{"compound": "RhC₂O₅", "space_group": "P1", "method": "r²SCAN+rVV10", "remark": "the magnetic order is undecided", "maximum local magnetic moment [Bohr magnetons]": 0.30, "μ_0M_s [T]": 0.04, "spin polarization ratio at the Fermi energy (absolute value) [%]": 70, "energy by which FM order is favored over the best competing order [meV per magnetic atom]": 0.0}
{"compound": "LaSmSiO₅", "space_group": "P2₁/c", "lab value": "density = 6.1 g/cm³ (solid solution)", "method": "r²SCAN+rVV10", "density ρ [g/cm³]": 5.99, "energy relative to competing phases [meV per atom]": -3}
{"compound": "NdFeTe₃", "space_group": "Pnma", "method": "HSE06+D3", "remark": "4f moments left out", "maximum local magnetic moment [Bohr magnetons]": 3.31, "μ_0M_s [T]": 0.28}
{"compound": "NiSiO₄", "space_group": "P1", "method": "r²SCAN+U", "density ρ [g/cm³]": 3.45, "energy relative to competing phases [meV per atom]": 17, "electronic density of states at the Fermi level N(EF) [per eV per atom]": 0.06}
{"compound": "BaZrSnO₅", "space_group": "Amm2", "method": "r²SCAN", "volume [Å³ per atom]": 14.1}
{"compound": "Li₄Fe₄CoAs₅", "space_group": "P4/n", "method": "r²SCAN", "density ρ [g/cm³]": 4.95, "energy relative to competing phases [meV per atom]": 51, "cohesive energy [eV atom⁻¹]": 3.56, "electronic density of states at the Fermi level N(EF) [per eV per atom]": 0.16}
{"compound": "Ba₂LaBiNi₂Ru₂O₁₂", "space_group": "R-3", "method": "HSE", "theoretical electronic band gap [eV]": 2.19}
{"compound": "GaAlBN₃", "space_group": "R3m", "method": "r²SCAN", "density ρ [g/cm³]": 4.46, "energy relative to competing phases [meV per atom]": 349, "cohesive energy [eV atom⁻¹]": 5.37}